Calculated properties

We ran LAK ΔSCF on r2SCAN geometries on a Zn atom (with a share of the trapped electrons; neighbours O at 1.94, 1.95 and 2.20 Å; nearest metal In at 2.61 Å; 4.12 Å from the defect) at interstitial H (charge -1; as a hydroxyl; nearest metals Ga at 2.4 Å, In at 2.5 Å, Ga at 2.7 Å, Zn at 2.7 Å and In at 2.7 Å) in non-crystalline In–Ga–Zn oxide with [In]:[Ga]:[Zn] = 2:1:1 (remark: not checked against measurements; a learned potential made the glass; metals trap two of the electrons, and in HSE06 such forms are almost never as stable as charge +1; includes a lasting rearrangement of the glass; without the cell's charged background, about 0.2 eV higher per unit of positive charge) and found that its ΔBE(Zn 2p) relative to the Zn mean in the defect-free film is 0.08 eV.
When the etch step (*CH2)Si(CH3)3 + HF(g) → *CH3 + SiF(CH3)3(g) (HF breaking the last Si-C back bond) on α-cristobalite SiO2(101) surface with 4.9 single silanols/nm² (simulation box with 1.63 nm² in-plane area) is calculated with transition-state theory on rev-vdW-DF2//r2SCAN+rVV10 (remark: r2SCAN+rVV10 missed its lab check on barriers), the log base 10 of the number of barrier crossings per second per open site from the gas at 25 °C and 1 Torr is -10.0, the log base 10 of the number of barrier crossings per second per open site from the gas at 250 °C and 1 Torr is -4.9, the log base 10 of the number of barrier crossings per second per open site from the gas at 600 °C and 1 Torr is -2.1, the log10 k (k in s⁻¹, reaction from the adsorbed state, 25 °C) is -9.2, the log10 k (k in s⁻¹, reaction from the adsorbed state, 250 °C) is 0.1 and the log10 k (k in s⁻¹, reaction from the adsorbed state, 600 °C) is 5.1.